TASK predicts that an As dangling bond (backed by one As, one Ga and one In) with S in place of the As near the interface of Al₂O₃ on As-terminated In₀.₅Ga₀.₅As(001) (in In₀.₅Ga₀.₅As, 1.3 Å from the lower As-terminated In₀.₅Ga₀.₅As(001)/Al₂O₃ interface (no. 2)) (remark: one site in one model; shallow levels aren't counted) has a stable charge state at the VBM of In₀.₅Ga₀.₅As of 0.00 e and a stable charge state at the CBM of In₀.₅Ga₀.₅As of -2 e.